DFT results

When the reaction O-H* + Hf(MeCp)2Me(OMe) → O-Hf(MeCp)2Me* + MeOH (Hf(MeCp)2Me(OMe) = methoxo(methyl)bis(methylcyclopentadienyl)hafnium) on Si(100)-(2×1) surface with one OH and one H per dimer and all OH groups aligned on one side of the row (supercell area of 1.18 nm²) is calculated with r²SCAN+rVV10, the H-O distance at the transition state (a bond that the reaction forms) is 1.26 Å, the Hf-O distance at the transition state (a bond that the reaction forms) is 2.28 Å, the O-H distance at the transition state (a bond that the reaction breaks) is 1.13 Å, the Hf-O distance at the transition state (a bond that the reaction breaks) is 2.32 Å, the lower bound on the transition state's imaginary frequency is 270 cm-1 and the zero-point correction to the transition-state energy (relative to the separated reactants) is 0.02 eV. We ran r²SCAN+rVV10 on the reaction CH3O3S* + H2 → MeSO3H + H* at a full inhibitor layer of methanesulfonic acid (bound by MeSO3H → CH3SO3* + ½ H2; 5.6 per nm²) on clean (100) surface of TiN (supercell area of 1.78 nm²) and found that its H-O distance at the transition state (a bond that the reaction forms) is 1.06 Å, its H-H distance at the transition state (a bond that the reaction breaks) is 1.20 Å, its O-Ti distance at the transition state (a bond that the reaction breaks, shorter of two) is 2.19 Å, its O-Ti distance at the transition state (a bond that the reaction breaks, longer of two) is 2.22 Å, its lower bound on the transition state's imaginary frequency is 904 cm-1 and its zero-point correction to the transition-state energy (relative to the separated reactants) is 0.10 eV.